Computed values

We ran HSE06 on interstitial hydrogen near the interface between amorphous HfO₂ and the underlying amorphous InGa₃Zn₂O₈ (0.6 Å into the amorphous InGa3Zn2O8 from interface 2, bonded to 1 O at charge +1, bonded to 1 Ga + 1 Hf at charge -1) (remark: one site in one model; one charge is only metastable; the glass itself may hold the carrier; this method missed its lab check) and found that its transition level above valence band of amorphous InGa3Zn2O8 (+1/-1) is 3.34 eV, its transition level below conduction band of amorphous InGa3Zn2O8 (+1/-1) is -0.48 eV, its transition level above valence band of amorphous HfO2 (+1/-1) is 3.26 eV and its transition level below conduction band of amorphous HfO2 (+1/-1) is 2.30 eV.

When near-interface Sn_Ga in an a-Al₂O₃/a-InGa₃Zn₂O₈ stack (0.7 Å into the amorphous InGa3Zn2O8 from interface 1) is calculated with TASK (remark: one site in one model; a metastable level in HSE06; the glass itself may hold the carrier; includes a wider rearrangement of the stack; the same calculation in HSE06 missed its lab check), the transition level above valence band of amorphous InGa3Zn2O8 (0/-1) is 1.88 eV.